DFT results

PET-OMat-S (machine-learned potential) gives YNbSi in No. 129 a ΔHf of -0.65 eV atom⁻¹.
DFT-LDA predicts that Sc2ZrN3 in Immm has a ΔHf of -2.42 eV atom⁻¹.